Computed values

formula  space group  method  theoretical E_gap [eV]
KCuTe2  P2_1/c  r²SCAN  0.84